DFT results

crystal	system	functional	remark	built-in voltage (top electron barrier minus bottom, at zero displacement field) [V]
a shorted capacitor of polar (Pca21) Hf0.5Zr0.5O2 (001) between Mo(110) electrodes	8 cation planes thick, ordered alloy, bcc Mo strained to fit the film, abrupt single-domain model, polarization counted from cubic fluorite, with 1/2 O removed and 1/2 N added for each outermost cation at its top interface	PBEsol on r2SCAN+rVV10 geometries	not checked against measurements; such voltages were far off in lab checks, mostly with the wrong sign	-0.08
a shorted capacitor of wurtzite Al0.67Sc0.33N (0001) between Al(111) electrodes	8 cation planes thick, ordered alloy with zigzag chains of the rarer cation, fcc Al strained to fit the film, abrupt single-domain model, with 1/3 F added for each outermost cation at its top interface	r2SCAN+rVV10	not checked against measurements; an electrode reconstructed; such voltages were far off in lab checks, mostly with the wrong sign	0.32
short-circuited Ru(0001)/Hf₀.₅Zr₀.₅O₂(111)/Ru(0001) capacitor with a polar Pca2_1 film	6 cation planes thick, ordered alloy, hcp Ru strained to fit the film, abrupt single-domain model, polarization counted from cubic fluorite, with 1/2 H added for each outermost cation at its top interface	LDA on r2SCAN+rVV10 geometries	not checked against measurements; such voltages were far off in lab checks, mostly with the wrong sign	-0.04
SrRuO₃/t-PbTiO₃ (P4mm)/SrRuO₃ (001) junction with RuO₂-terminated electrodes at zero bias (short circuit)	17 cation planes thick, ending in PbO, cubic perovskite SrRuO3 strained to fit the film, abrupt single-domain model, with Ba in place of all the outermost cations at its top interface	r2SCAN+rVV10	not checked against measurements; carriers spilled into the film in r2SCAN+rVV10, so barriers and fields reflect a pinned band edge, not the interface; sensitive to spin; a band edge is near the Fermi level in r2SCAN+rVV10, so carriers may spill into the film; such voltages were far off in lab checks, mostly with the wrong sign	-0.10